First-principles data

formula, space group, system, method, remark, result, experiment
PuBr3-type NdBr₃, -, -, Boltzmann equation in r2SCAN+rVV10, -, "average lattice thermal conductivity at room temperature from the Boltzmann transport equation with r2SCAN 2.06 W m⁻¹ K⁻¹; lattice contribution to the thermal conductivity along the least conducting axis at room temperature, calculated by solving the BTE with the r²SCAN functional 0.67 W m⁻¹ K⁻¹; off-diagonal share of the lattice thermal conductivity at room temperature from r2SCAN Boltzmann transport 5 %; mean phonon Γ/ω (r2SCAN+vdW, 300 K) 2.3 %; κL,max/κL,min (r2SCAN+vdW, 300 K) 4.6", -
K1 Mo1 N3 Sr1, Cc, -, "at 0 K, r2SCAN", -, largest linear electro-optic coefficient at constant strain 5.49 pm/V; largest product of refractive index cubed and clamped Pockels coefficient 51.5 pm/V; largest clamped electro-optic figure of merit n³r/ε with ε along the field 5.39 pm/V, -
P1 Sb1, Fm3̄m, -, r²SCAN, -, formation energy per atom 0.2 eV atom⁻¹, -
Eu1 Te2, I4/mcm, -, r2SCAN+rVV10, the magnetic order is undecided, net magnetic moment μ 0.0 Bohr magnetons per atom, -
Ag1 S2 Sb1, R3̄m, -, r2SCAN+rVV10, -, static εr 285, -
F6 O2 Pb1 U1, R3̄, -, r²SCAN, -, net magnetic moment μ 0.0 Bohr magnetons per atom, -
Br1 Cl4 Zr1, P1̄, -, HSE, -, computed Eg (direct) 3.14 eV, -
Ba2 O8 Si1 Ti2, Pc, gap: HSE06, "the Bethe-Salpeter equation (on r2SCAN's bands, from HSE06's gap)", -, excitation energy of the lowest bright exciton (using the HSE06 band gap) 4.11 eV, -
LuPO4, Cmcm, -, r²SCAN, -, crystal density 6.42 g/cm³; ΔE vs. competing phases 35 meV atom⁻¹; cohesive energy 6.37 eV atom⁻¹, LuPO4 (I41/amd): density 6.53 g/cm³
Au2 K4 O1, I4/mmm, -, "r2SCAN, at 300 K with vibrations", -, "mean atomic volume at room temperature (r²SCAN, lattice vibrations included) 32.89 A^3/atom", -
S3 Se1 Si1 Sr2, P2₁, -, DD-r2SCANH with spin-orbit coupling, -, lowest direct band-to-band transition energy minus band gap in DD-r2SCANH 0.04 eV, -
H2 Mg1, I4₁/amd, carriers: holes, a thermal average over PBEsol's bands (fitted to HSE06's), -, conductivity effective mass of holes from the HSE06 band structure 0.790 m_e, -